Simulation summary

| Crystal | Space group | System | Method | E_strained − E_unstrained [meV atom⁻¹] | Direction-averaged in-plane stress σip (positive for tension) [GPa] |
|---|---|---|---|---|---|
| Mo3WS8 | Pmm2 | +1.6% biaxial strain in the (010) plane, other dimensions held | CHGNet 0.3.0+D3(BJ) (machine-learned potential) | 7.343 | 3.797 |
| Zn₂Al₂O₅ | P6₃/mmc | (101̄0) in-plane biaxial strain of -2% | rigid-ion Morse (force field) | 4.625 | -3.635 |